Simulation summary

With HSE, we obtain for Pt4S (space group P-421c) (remark: doubtful: the average over energy may be far from the value at the Fermi level itself, and can even change the other way) an electronic density of states near the Fermi level (within about 0.2 eV) of 0.256 states/eV per atom.